Computed values

* Si(100)-(2×1) with every dimer capped by one OH and one H, the OH groups aligned on one side of the row, surface Si atom (bonded to O and 2 Si, and to O of the adsorbate; 1.4 Å below the adsorbate-free surface's top heavy atom) beside reacted EtCOOH (inserted into a surface Si-Si bond), θ = 0.85 nm⁻²: PBEsol ΔSCF on r2SCAN+rVV10 geometries (remark: other products may be lower) Si 2p3/2 binding energy (referenced to the vacuum level of the adsorbate-free surface, calibrated to one measured line) 105.24 eV, E$_B$(Si 2p3/2) − E$_B$(substrate Si 2p3/2) 1.53 eV
* clean W(110) vs. amorphous SiO$_2$ with 4.1 OH/nm², initial uptake of (cyclopentadienyl)tris(dimethylamido)hafnium after the inhibitor 2,2,6,6-tetramethyl-3,5-heptanedione (enol) (100 Pa; a layer with a one-molecule gap in each cell wherever it stays), precursor supplied at 10 Pa: transition-state theory on r2SCAN+rVV10 (no better than guessing on published processes) (remark: this method missed its lab check on sticking probabilities; first steps on ideal surfaces, not a film's selectivity; one patch of a glass that a learned potential made; the slab has a lower form; this approach missed its lab check on selectivity; uptake on SiO2 is rough; uptake on W(110) may be too high) decadic logarithm of the uptake rate ratio r(W(110))/r(SiO$_2$) at 150 °C 0.0, decadic logarithm of the uptake rate ratio r(W(110))/r(SiO$_2$) at 250 °C 0.6
* amorphous HfO$_2$ with 6.7 OH per 100 Å² of surface, reaction O-H* + HfCp(NMe2)3 → O-Hf(C5H5)(NMe2)2* + HNMe2 (HfCp(NMe2)3 = (cyclopentadienyl)tris(dimethylamido)hafnium) at a full inhibitor layer of trimethoxy(propyl)silane (bound by Si(nPr)(OMe)3 + H* → SiC5H13O2* + CH4O; 2.5 per nm²), A = 1.19 nm², P = 10 Pa: transition-state theory on HSE06-D3(BJ)//r2SCAN+rVV10 (remark: not checked against measurements; from a constrained structure, not a true saddle; one patch of a glass that a learned potential made; with estimated vibrations) log10 of the rate constant from the adsorbed state in s⁻¹ at 250 °C -32.9
* interstitial H in amorphous In-Zn oxide (In:Zn = 2:1), 168-atom sample no. 4: DD-PBE0 (remark: a learned potential made the glass; not checked against measurements) charge transition level ε(+1/-1) below the CBM using the lowest-energy site of each charge state (-1 state restricted to the hydride) -0.88 eV, E$_c$ − E(+1/-1), lowest-energy site for each charge state -0.66 eV
* a 4-atom W cluster on bare β-Si3N4(0001), lowest form found, unreacted with the surface: rev-vdW-DF2 (remark: the same calculation in r2SCAN+rVV10 missed its lab check; rests on an intact structure that is metastable against reacting with the surface; the surface is metastable, as it has a lower form) fragmentation energy into adsorbed clusters of 2 and 2 atoms -0.44 eV
* a-SiO$_2$ functionalized with OH at 4.1 groups/nm², C atom (in C3H10N, which has no bond to the surface; bonded to 2 H, N and C) of reacted HNEtMe (turned into C3H10N (with H from the slab, with no bond to the surface)), θ = 0.69 nm⁻²: HSE06 ΔSCF on r2SCAN+rVV10 geometries (remark: not checked against measurements; one small patch, and a learned potential made the glass; the surface is metastable, as it has a lower form; other products may be lower) core-level C 1s binding-energy shift (relative to C bonded to 2 H, N and C in gaseous HNEtMe) 0.80 eV
* an extra Ru atom in amorphous ZrO2, charge -1, mean over cells' lowest sites: r2SCAN (remark: this method missed its lab check; a learned potential made the glass) d$_{NN}$ of Ru 2.08 Å
* amorphous 3:1:1 indium-gallium-zinc oxide, O atom (bonded to 2 In and 1 Ga; 3.68 Å from the defect) at interstitial H (charge +1; as a hydroxyl; nearest metals In at 2.5 Å, Ga at 2.6 Å, In at 2.7 Å, In at 2.7 Å and In at 2.8 Å): r2SCAN (remark: such values missed their lab check; a learned potential made the glass) ¹⁷O NMR quadrupolar coupling parameter C_Q 4.33 MHz, η (EFG) 0.63
* the transition state of the gas-phase ligand exchange Ir(CH2CHCH2)(CO)3 + Si2H6 → IrH(CO)3 + CH2CHCH2SiH2SiH3, singlet path, step 2 of 2: ωB97X-D3(BJ) Ir–C distance (bond broken in the reaction) 2.41 Å, Mayer bond order for the iridium–carbon bond that undergoes cleavage in the reaction 0.29, Si–H distance (bond broken in the reaction) 2.84 Å, Mayer bond order for the silicon–hydrogen bond that undergoes cleavage in the reaction 0.02, Ir–H distance (bond formed in the reaction) 1.62 Å, Mayer bond index of the Ir-H bond that the reaction creates 0.78
* the gas-phase dissociative ionization e⁻ + SiH2=NH → SiH2⁺ + NH + 2 e⁻, parent molecule: silanimine: CCSD(T)//ωB97X-D3(BJ) (remark: not checked against measurements) thermodynamic threshold (T = 0 K) 13.73 eV
* amorphous 1:1:2 indium-gallium-zinc oxide, O atom (bonded to 2 In, 1 Ga and 1 Zn; 3.40 Å from the defect) at interstitial H (charge -1; as a hydroxyl; nearest metals Zn at 2.5 Å, In at 2.6 Å, Zn at 2.6 Å, Zn at 2.9 Å and Zn at 3.0 Å): LAK on r2SCAN geometries (remark: such values missed their lab check; a learned potential made the glass; it may ionize in a larger cell; metals trap two of the electrons, and in HSE06 such forms are almost never as stable as charge +1; includes a lasting rearrangement of the glass; the sign means little, as η is near 1) ¹⁷O NMR quadrupolar coupling parameter C_Q -3.14 MHz
* aqueous conversion of [Co(H2P2O7)(H2O)4] (octahedral, quartet, ligand bound by 2 phosphoryl O, protonated at phosphoryl O ×2) to [Co(H2P2O7)(H2O)5] (octahedral, quartet, ligand bound by 1 phosphoryl O, protonated at phosphoryl O ×2), balanced by liquid water; ligand, in any protonation state: pyrophosphate: LC-ωPBE-D3(BJ)/SMD//B3LYP-D4 with no outer waters (remark: not checked against measurements) ΔG° at 25 °C 12.0 kJ/mol
* C$_{10}$H$_8$N$_2$ (solvent: water), singlet; ligand, in any protonation state: 2,2′-bipyridine: B3LYP-D4/C-PCM with 12 explicit outer waters average number of H-bonds donated to outer-shell waters 0.0, average number of hydrogen bonds accepted from outer-sphere water molecules 2
* the aqueous cleavage of the Si-O bond of SiF3-OSi(OH)3 (a cluster model of SiO2) by HF2⁻ with NH4⁺, 3 further explicit waters, etchant at 1 mol/L, its parts already together, associative path: LC-ωPBE-D3(BJ)/SMD//B3LYP-D4 (remark: this method missed its lab check) ΔG(separated reactants → reactant complex) at 25 °C 11.3 kJ/mol, first transition-state free energy with respect to infinitely separated reactants (silicon–fluorine bond formation and hydrogen transfer, 25 °C) 19.4 kJ/mol, free energy of intermediate 1 (adduct) at 25 °C with respect to the separated reactants -24.4 kJ/mol, G(TS2) − G(separated reactants) for the Si–F bond-forming and H-transfer step at 25 °C -0.6 kJ/mol, ΔG(separated reactants → adduct Int2) at 25 °C -25.3 kJ/mol, Int3 adduct free energy vs. free reactants (25 °C) -31.9 kJ/mol
* low-density a-InGaZnO$_4$ model with ρ = 4.75 g·cm⁻³, Zn atom (bonded to 4 O at 1.89 to 2.05 Å), defect-free, melt-quenched sample 1: r2SCAN with semicore states (remark: such values missed their lab check; a learned potential made the glass) ⁶⁷Zn NMR quadrupolar coupling parameter C_Q 24.4 MHz
* 3C-SiC (F-43m) with P on 3.7% of the Si sites (1.8×10²¹ cm⁻³), periodic array of neutral dopants, at the undoped r2SCAN lattice, no spin-orbit coupling: r2SCAN (remark: not checked against measurements) number of free electrons per dopant atom 1